Formula & Symmetry & Method & Result \\
\hline
La-Ag-Sn compound La2Ag2Sn & Immm & r2SCAN & reflectance at 450 nm 50 %; reflectance at 550 nm 50 %; reflectance at 633 nm 52 %; reflectance at 650 nm 53 % \\
Ba4SnSbO & Cmcm & r2SCAN+rVV10 & first-neighbor distance r(Ba–O) 2.65 angstrom; first-neighbor distance r(Ba–Sb) 3.45 angstrom; first-neighbor distance r(Ba–Sn) 3.63 angstrom \\
silver copper tin selenide AgCuSn2Se4 & Fmm2 & HSE06 & calculated band-gap energy (incl. SOC) 0.00 eV \\
Gd2B3C2 & Cmmm & r2SCAN & elastic stiffness constant C44 18.4 GPa; elastic stiffness constant C55 137 GPa; elastic stiffness constant C66 13.0 GPa \\